Simulation summary

| Crystal | Symmetry | Case | Method | Remark | Result |
|---|---|---|---|---|---|
| hexagonal boron nitride | - | (N_B–H_i) defect complex, at the measured lattice, charge 0, spin 1/2, about Cs symmetry, nucleus: H with 1 N at 1.00 Å, part of the defect, 1.99 Å from the atom with the most spin | HSE06 hybrid DFT | - | ¹H isotropic hyperfine coupling constant 5.93 MHz; axial component b of the ¹H hyperfine tensor (with A∥ = a + 2b) 6.68 MHz; Voronoi atomic spin population ρ 0.012 electrons; spin-up minus spin-down s occupation in the atom's PAW sphere 0.001 electrons |
| monoclinic hafnia | P2_1/c, #14 | (Ba_Hf–H_i) defect complex, charge 0, spin 1/2, about C1 symmetry, nucleus: H with 1 O at 0.97 Å, 1 Hf at 2.37 Å and 1 Ba at 2.95 Å, part of the defect, 5.6 Å from the atom with the most spin | r²SCAN on HSE06 geometries | this charge is never the stable one | ¹H isotropic hyperfine coupling constant 0.01 MHz; axial component b of the ¹H hyperfine tensor (with A∥ = a + 2b) 0.70 MHz; Voronoi atomic spin population ρ 0.000 electrons |
| bixbyite yttria | - | (V_Y–H_i) defect complex, charge -1, spin 1/2, on the Y site with 6 O at a mean 2.28 Å, about C1 symmetry, nucleus: H with 1 O at 0.97 Å, part of the defect, 3.84 Å from the atom with the most spin | DD-PBE0 on HSE06 geometries | this charge is never the stable one | ¹H isotropic hyperfine coupling constant 0.00 MHz; axial component b of the ¹H hyperfine tensor (with A∥ = a + 2b) 1.35 MHz; Voronoi atomic spin population ρ -0.001 electrons |